{"formula": "Rh3Ir", "sg": "Pm-3m", "xc": "DFT (LDA)", "energy of formation [eV per atom]": -0.01}
{"formula": "Sr2ScSbO6", "sg": "I4/m", "xc": "MACE-MPA-0 (machine-learned potential)", "energy of formation [eV per atom]": -2.86}